DFT results

Within r²SCAN+U, orthorhombic MoLa$_3$O$_7$ (Cmcm, orthorhombic) is found to have an electron density of states mass of 1.2 m_e, an effective density of conduction states at 300 K of 3.2e+19 per cm³, a distance to the next conduction band of its spin of 0.22 eV, a hole mass of 2.8 m_e, a hole density of states mass of 4.0 m_e and an effective density of valence states at 300 K of 2e+20 per cm³. Within r²SCAN+rVV10, triclinic C$_6$H$_6$I$_2$N$_2$O (P-1, triclinic) is found to have a shear modulus of 7.6 GPa, a Young's modulus of 19.6 GPa, a Poisson ratio of 0.29, a density of 2.83 g/cm³, a hydrostatic bulk modulus of 12.4 GPa and a universal anisotropy index of 7.5. monoclinic InCoHf$_3$ (P2$_1$/m, monoclinic) was studied in DFT-r2SCAN, where its unscreened plasma energy of free electrons equals 3.00 eV, its least unscreened plasma energy over polarisations equals 1.79 eV, its lowest plasmon equals 15.73 eV, its sunlight absorbed by an opaque piece equals 44 %, its daylight through a 10 nm film equals 22 % and its width of hyperbolic range equals 0.00 eV. Within DFT-r2SCAN, monoclinic Sn$_2$RuCa$_2$ (C2/m, monoclinic) (remark: metallic, and in good metals electrons carry most of the heat) is found to have a bulk over shear modulus of 2.03, a longitudinal sound speed of 4.25 km/s, a transverse sound speed of 2.32 km/s, a mean sound speed of 2.58 km/s, a Debye temperature of 261 K and a minimum lattice thermal conductivity of 0.57 W/(m K).